Simulation summary

## H at the hcp Ru Σ7(0001) twist boundary, with 0.75 solute atoms per square nanometre
r²SCAN results
remark: this method missed its lab check
segregation energy at the most stable site, relative to the most stable site in bulk Ru (negative = bound): -0.21 eV